DFT results

cadmoindite (CdIn2S4) was studied in Boltzmann equation in r2SCAN, where its wave-like tunneling fraction of the lattice thermal conductivity at 300 K from the Boltzmann transport equation with r2SCAN equals 6.41 %, its ratio of maximum to minimum directional lattice thermal conductivity at 300 K from the Boltzmann transport equation with the r2SCAN functional equals 1.00, its r2SCAN BTE phonon thermal conductivity κ_ph in the direction of poorest heat conduction at 300 K equals 5.84 W m-1 K-1, its average relative linewidth ⟨Γ/ω⟩ at 300 K from the r2SCAN phonon Boltzmann equation equals 2.40 % and its avg. lattice thermal conductivity (LTC) at 300 K with the r2SCAN meta-GGA equals 5.8 W m-1 K-1.

bixbyite Sc2O3 was studied in DFT (r2SCAN), where its formation energy per atom equals -3.9 eV atom⁻¹. Measurements on Sc2O3 (Ia-3) find a formation enthalpy of -1908.7 kJ/mol (298 K).

Within DFT (r2SCAN), La2ZnFeO6 (C2/m) is found to have a volumetric mass density of 6.83 g/cm³, an E_hull (compound itself excluded from the hull) of -18 meV/atom and a crystal binding energy relative to isolated atoms of 5.79 eV atom⁻¹.

Within DFT (r2SCAN), Mg3WO6 (#14) is found to have a volumetric mass density of 5.74 g/cm³, an E_hull (compound itself excluded from the hull) of 62 meV/atom and a crystal binding energy relative to isolated atoms of 5.73 eV atom⁻¹.

Within phonons alone in r2SCAN, at 300 K, YRhGa3Ge (#63) (spin-orbit: if heavy) is found to have an electron-phonon resistivity ρ_e-ph at T = 300 K of 27.55 μΩ-cm and a r2SCAN electron mean free path at 300 K, including any spin-orbit correction of 7.3 nm.

The (001) surface plane of Y3Ru2Ga9 (#71) was studied in DFT (r2SCAN), where its specific surface energy equals 1.2 J/m^2.

Within DFT (r2SCAN), the (101) surface plane of AlGe3C3N (#6) (remark: may be polar) is found to have a specific surface energy of 2.3 J/m^2.

Lu2MnCo2 (#71) was studied in DFT (r2SCAN), where its net magnetic moment μ equals 0.0 μB/atom.

Bi2GeO5 (#36) was studied in hybrid DFT (HSE06), where its theoretical min. direct gap equals 3.92 eV and its bandgap calculated with spin–orbit coupling (SOC) equals 3.46 eV. Experimentally, Bi2GeO5 (orthorhombic, Cmc21) has an optical gap of 3.35 eV (powder, nanostructure, from absorption edge near 370 nm, nanosheet microflowers, UV-vis diffuse reflectance).

Within a model fitted to full electron-phonon transport (PBEsol, on bands fitted to HSE06's), 2H-MoS2 (P63/mmc) is found to have an optimised power factor S²σ for hole doping (directional mean, model calibrated on full matrix elements) of 28 μW/(cm K²).

Within r2SCANh, of the electrons alone, at long wavelengths, Rb3GaO3 (C2/m) is found to have a Δn of 0.058 and a refractive index n of 1.677.

Within DFT (r2SCAN), A15 Ta3Au (remark: the magnetic order is undecided) is found to have a net magnetic moment μ of 0.1 μB/atom.